Computed values

Crystal & Symmetry & Theory & Result \\
\hline
tetragonal Al7 Ba2 Ge1 & P$\bar{4}$m2 & DFT-r2SCAN & theoretical band gap 0.00 eV \\
tetragonal Fe6 Rh1 Si1 & P4/mmm & DFT-r2SCAN & site moments (Rh) 1.07 μB; site moments (Si) -0.11 μB \\